When Bi6O8S (space group R-3) is calculated with r²SCAN, the bulk modulus B_0 is 18 GPa.